{"compound": "MgZnO2", "space_group": "P4/mmm", "system": "-2.25% biaxial strain in the (100) plane", "method": "DFT-LDA", "remark": "without LO-TO splitting", "highest-frequency Γ mode without LO–TO splitting [cm-1]": 570}
{"compound": "Hf3WO8", "space_group": "Pmmm", "method": "MACE-MPA-0 (machine-learned potential)", "remark": "without LO-TO splitting", "highest-frequency Γ mode without LO–TO splitting [cm-1]": 660}
{"compound": "GaAl2NSb2", "space_group": "Imm2", "method": "PET-OMAD-S (machine-learned potential)", "remark": "without LO-TO splitting", "highest-frequency Γ mode without LO–TO splitting [cm-1]": 707}
{"compound": "Sc4GaN5", "space_group": "I4/mmm", "method": "PET-OMAD-S (machine-learned potential)", "remark": "without LO-TO splitting", "highest-frequency Γ mode without LO–TO splitting [cm-1]": 702}
{"compound": "PdCoSi4", "space_group": "P4/mmm, no. 123", "system": "+2.25% (001) biaxial strain", "method": "GGA-PBEsol", "remark": "without LO-TO splitting", "highest-frequency Γ mode without LO–TO splitting [cm-1]": 402}
{"compound": "BiSbSeTe2", "system": "2D form", "method": "MACE-MPA-0 (machine-learned potential)", "remark": "without LO-TO splitting", "highest-frequency Γ mode without LO–TO splitting [cm-1]": 188}
{"compound": "LaAg", "space_group": "Pm-3m, no. 221", "method": "r²SCAN", "remark": "without LO-TO splitting", "highest-frequency Γ mode without LO–TO splitting [cm-1]": 96}
{"compound": "Ge", "space_group": "Ia-3", "system": "at 2 GPa", "method": "SevenNet-0 (machine-learned potential)", "remark": "without LO-TO splitting", "highest-frequency Γ mode without LO–TO splitting [cm-1]": 198, "measured": "Ge (diamond, Fd-3m) at ambient pressure: highest zone-centre phonon 300.6 cm⁻¹ (Raman)"}
{"compound": "cubic perovskite RbZnF3", "space_group": "Pm-3m, no. 221", "system": "+2% (110) biaxial strain", "method": "GGA-PBE", "remark": "without LO-TO splitting", "highest-frequency Γ mode without LO–TO splitting [cm-1]": 339}
{"compound": "MoTe2", "system": "2D form", "method": "DFT-LDA", "remark": "without LO-TO splitting", "highest-frequency Γ mode without LO–TO splitting [cm-1]": 300}
{"compound": "SnO", "system": "2D form", "method": "RPBE", "remark": "without LO-TO splitting", "highest-frequency Γ mode without LO–TO splitting [cm-1]": 493}
{"compound": "Al3PAs2", "space_group": "Imm2", "method": "GFN1-xTB (tight binding)", "remark": "without LO-TO splitting", "highest-frequency Γ mode without LO–TO splitting [cm-1]": 403}
{"compound": "InGaAs2", "space_group": "P3m1, no. 156", "system": "+0.8% (0001) biaxial strain", "method": "GFN1-xTB (tight binding)", "remark": "without LO-TO splitting", "highest-frequency Γ mode without LO–TO splitting [cm-1]": 251}
{"compound": "NbWSe4", "space_group": "P-6m2, no. 187", "method": "rVV10", "remark": "without LO-TO splitting", "highest-frequency Γ mode without LO–TO splitting [cm-1]": 295}
{"compound": "CoSe", "space_group": "P63/mmc", "method": "vdW-DF-C09", "remark": "without LO-TO splitting", "highest-frequency Γ mode without LO–TO splitting [cm-1]": 232}
{"compound": "Hg2SSe", "space_group": "P3m1, no. 156", "method": "PET-MAD-S 1.6 (machine-learned potential)", "remark": "without LO-TO splitting", "highest-frequency Γ mode without LO–TO splitting [cm-1]": 263}